Al₂InN₃ in P3m1 was studied in PBE0@PBE, where its calculated band-gap energy equals 2.86 eV.